Computed values

decomposition of chemisorbed or physisorbed CH₃CH(CH₃)CH₃ to surface-bound CH₃CH(CH₂)CH₃ and H on Al/Ru-terminated RuAl(110)
functional: RPBE//rev-vdW-DF2
remark: the reactant is unbound in this method, so this means little
transition-state energy relative to the adsorbed reactant: 0.85 eV

Cp2MoH2(ads) → CpMoH2(ads) + Cp(ads) on Mo(321) with 10.8 H/nm² preadsorbed, surface cell area 1.67 nm²
functional: r²SCAN+rVV10//rev-vdW-DF2
remark: the same calculation in rev-vdW-DF2 missed its lab check on clean surfaces' barriers; an adsorbate's ring lies on the surface, and has nearly left its metal
transition-state energy relative to the adsorbed reactant: 0.03 eV